Ni6Zn2N (space group P4/mmm), Hg substituting for Zn, 1 in 8
functional: HSE06
substitution energy: 1.14 eV